First-principles data

TiZrBa2O6 (Fm-3m), Ba vacancy (V_Ba) by r2SCAN with HSE06 band edges => unpaired electrons (charge +2) 0.00, unpaired electrons (charge +1) 1, unpaired electrons (charge 0) 0.00, unpaired electrons (charge -2) 0.00
wurtzite GaN (P63mc), Li on Ga's site next to interstitial F by r²SCAN (remark: Li_Ga–F_i can rearrange into a lower defect) => transition level above valence band (-1/-2) 1.39 eV, transition level above valence band (-2/-3) 1.85 eV
wurtzite ZnO (P63mc), Ag on Zn's site next to Al on Zn's site by HSE => transition level above valence band (+1/0) 0.72 eV, transition level below conduction band (+1/0) 1.81 eV
AgBaSb (P63/mmc), K atom occupying a Ba lattice site (K_Ba), growth conditions most conducive to defect formation by r2SCAN+rVV10 with HSE06 band edges (remark: Its formation energy is below zero at every Fermi level, so either the crystal takes up this defect in bulk, or a competing phase that would limit it isn't listed) => formation energy with Fermi level at valence band top (charge 0) -0.13 eV, formation energy with Fermi level at valence band top (charge -1) -0.12 eV
L12 Pd3Fe (110), outermost layer a half-occupied layer of FePd, subsurface 2 Pd by r²SCAN => tensile surface stress averaged over directions 2.0 N/m
TiHf2Se6 (C2/m) by r2SCAN+rVV10 => exfoliation energy 17.2 meV/Å², exfoliation energy 68 meV/atom, exfoliation energy from a better stacking 19.6 meV/Å²
Al4Ba3O9 (010) (P-1), outermost layer O, subsurface 2 Al, from the bulk band edges by HSE => electron affinity 1.09 eV
Mo2InBi3O12 (C2/c), F atom occupying an O lattice site (F_O), Wyckoff position 8f (0.05, 0.29, 0.53) by r2SCAN with HSE06 band edges (remark: further charges may be stable) => zero phonon line (hole capture at charge 0) 2.94 eV, relaxation energy (hole capture at charge 0) 0.81 eV, mean phonon energy (hole capture at charge 0) 78 meV, lower bound on the Huang Rhys factor (hole capture at charge 0) 10.4, classical barrier to nonradiative capture (hole capture at charge 0) 1.39 eV, emission peak if radiative (hole capture at charge 0) 2.13 eV